Simulation summary

Within v2-sregTM, a neutral He interstitial in orthorhombic CaZn (Cmcm) (24-atom cell) is found to have an electronic DOS in a window of about ±0.4 eV centered on the Fermi energy of 0.739 states/eV per atom.

Within r2SCAN+rVV10, trigonal PdSeS (P3m1) is found to have an electronic DOS in a window of about ±0.4 eV centered on the Fermi energy of 0.331 states/eV per atom.

Within DFT-r2SCAN, Ge substituting for Si in ZrCoSi (Pnma) (25% Ge) is found to have an electronic DOS in a window of about ±0.4 eV centered on the Fermi energy of 0.658 states/eV per atom.

Mg3PdAl3SnGe (P-6) was studied in TPSS, where its electronic DOS in a window of about ±0.4 eV centered on the Fermi energy equals 0.253 states/eV per atom.

Within DFT (LDA), tetragonal Hf2TaGe2 (P4/mbm) is found to have an electronic DOS in a window of about ±0.4 eV centered on the Fermi energy of 0.456 states/eV per atom.

A neutral vacancy on the Mo sublattice in cubic MoNi7 (Fm-3m) (32-atom cell) was studied in r2SCAN+rVV10, where its electronic DOS in a window of about ±0.4 eV centered on the Fermi energy equals 1.083 states/eV per atom, its spin polarisation near the Fermi level equals -51.43 %, its cell spin magnetic moment equals 12.06 μB and its maximum atom-resolved spin moment equals 0.965 μB.

Within DFT-r2SCAN, Pd at the Ni position in orthorhombic MgNiSn2 (Cmmm) (1 in 9) is found to have an electronic DOS in a window of about ±0.4 eV centered on the Fermi energy of 0.338 states/eV per atom.

Within DFT-PBEsol, Mg at the Mo position in tetragonal VMoO5 (P4/n) (1 in 4) is found to have an electronic DOS in a window of about ±0.4 eV centered on the Fermi energy of 0.000 states/eV per atom, a cell spin magnetic moment of 0.000 μB and a maximum atom-resolved spin moment of 0.000 μB.

Cd at the Ag position (10-fold site) in triclinic LaAg9Zn3 (P-1) (1 in 18) was studied in DFT-HSE06, where its electronic DOS in a window of about ±0.4 eV centered on the Fermi energy equals 0.347 states/eV per atom.

A neutral Ta-on-Pt antisite (next to 3 S and 3 Se) in TaPt2S2Se4 (P3m1) (36-atom cell) was studied in vdW-DF-cx, where its electronic DOS in a window of about ±0.4 eV centered on the Fermi energy equals 0.378 states/eV per atom.

Within rev-vdW-DF2, Pt5AgZn6 (Cmmm) is found to have an electronic DOS in a window of about ±0.4 eV centered on the Fermi energy of 0.225 states/eV per atom.

Within r2SCAN-L, In2AlSb3 (Pmmn) is found to have an electronic DOS in a window of about ±0.4 eV centered on the Fermi energy of 0.320 states/eV per atom.

Within HISS, Sn at the Si position (next to 6 Ni and 2 Si) in monoclinic PtNi3Si4 (P21/m) (1 in 16) is found to have an electronic DOS in a window of about ±0.4 eV centered on the Fermi energy of 0.189 states/eV per atom.

Ta substituting for Nb (site 1 of 2) in NbSe2 (P63/mmc) (1 in 12) was studied in r2SCAN+D3(BJ), where its electronic DOS in a window of about ±0.4 eV centered on the Fermi energy equals 0.598 states/eV per atom.

Within SG4, Ag at the Zn position (4-fold site) in orthorhombic SrAu2Zn2 (Cmme) (1 in 12) is found to have an electronic DOS in a window of about ±0.4 eV centered on the Fermi energy of 0.418 states/eV per atom.

Within r2SCAN+SOC, tetragonal Ca3In12Sn (P4/mmm) is found to have an electronic DOS in a window of about ±0.4 eV centered on the Fermi energy of 0.456 states/eV per atom.